Computed values

Zr2ZnO [Cmcm] was studied in r²SCAN, where its formation energy equals -1.49 eV per atom.
tetragonal NiCeB4 [I4/mmm] was studied in GGA-PBEsol, where its formation energy equals -0.60 eV per atom.
trigonal Zn2TlCsSb2 [P-3m1] was studied in DFT-LDA (remark: doubtful: it includes the strain energy of another functional's geometry), where its formation energy equals -0.15 eV per atom.
SrPdSi [P213] was studied in GGA-PBEsol, where its formation energy equals -0.78 eV per atom.